Simulation summary

CaCoRuO5 (P-1) by DFT-HSE06 => theoretical electronic band gap 1.7 eV
Co(C6H6O2N4S)2(NO3)2 (P-1, #2) by DFT-r2SCAN => density ρ 1.82 g cm⁻³, energy relative to competing phases 446 meV per atom, atomisation energy per atom 4.58 eV/atom
Ba3Hf2O7 (I4/mmm, #139) by PBE0 => theoretical smallest direct band-gap energy E_g,dir 6.03 eV, theoretical electronic band gap E_g with SOC included 5.91 eV, density ρ 7.72 g cm⁻³, energy relative to competing phases -1 meV per atom
Nb4V2Si5 (Ibam) by DFT-r2SCAN => ω_p,mid/ω_p,max (principal values) 0.86, solar-weighted absorptance of a planar surface 44 %, visible light transmission (VLT) at 200 nm film thickness 0.00 %, Q_LSP (−ε′/ε″) at 555 nm 0.00, R at 555 nm 49 %, difference in reflectivity between polarization directions at a wavelength of 555 nm 5 points
ordered K0.75Li0.25Au2 (R3m, #160) by DFT-r2SCAN => magnetic moment per atom 0.0 Bohr magnetons per atom
La4In4O11 (P1, #1) by DFT-r2SCAN => magnetic moment per atom 0.0 Bohr magnetons per atom
Pt2ZnGa2 (P-3m1, #164) by r2SCAN+rVV10 => heat of formation -0.6 eV/atom
SiAsS (P-1, #2) by r2SCAN+rVV10 => incompressibility 24 GPa
ZrMo2O8 (C2/c) by DFT-r2SCAN => heat of formation -2.5 eV/atom
ordered Mg0.8Zn0.2Se (Cmc2_1, #36), temperature: 300 by r2SCAN+rVV10 => lattice contribution to the c-axis thermal conductivity at 300 K from Boltzmann transport theory at the r2SCAN level 13.00 W m⁻¹ K⁻¹
Ca3Mo2O9 (C2/c, #15) by DFT-HSE06 => theoretical smallest direct band-gap energy E_g,dir 4.08 eV, theoretical electronic band gap E_g with SOC included 4.01 eV, density ρ 4.49 g cm⁻³, energy relative to competing phases 98 meV per atom
SrNiF4 (Cmc2_1, #36) by r2SCAN+U => theoretical electronic band gap 5.2 eV